We ran a calculation of effective masses (r2SCAN on HSE06's structure, without spin-orbit coupling) on SnHfO3 in #148 and found that its r²SCAN mean hole effective mass mh* is 0.66 m0, its conduction-band density of states effective mass is 3.55 m0, its minimum directional electron effective mass is 0.87 m0, its electron effective mass in the heaviest direction is 0.92 m0, its vertical energy gap from the conduction band edge to the next band up is 0.53 eV and its DOS effective mass md* for holes is 0.65 m0.